DFT-r2SCAN predicts that an O atom (bonded to 2 In, 1 Ga and 1 Zn; 3.73 Å from the defect) at an O vacancy holding two H (charge +2; as one H on metal and a hydroxyl; the missing O was bonded to 2 Ga and 2 Zn; nearest metals Ga at 1.8 Å, Ga at 1.9 Å, Zn at 2.6 Å, Zn at 3.4 Å and Zn at 3.6 Å) in low-density a-InGaZnO4 (ρ = 5.24 g/cm³) (remark: not checked against measurements; a learned potential made the glass; includes a lasting rearrangement of the glass; without the cell's charged background, about 0.2 eV higher per unit of positive charge; with the core hole its sign may differ) has an initial-state O 1s binding-energy shift (relative to its element's mean in the defect-free film) of -0.28 eV and an initial-state O 1s binding-energy shift (relative to the same atom without the defect) of 0.25 eV.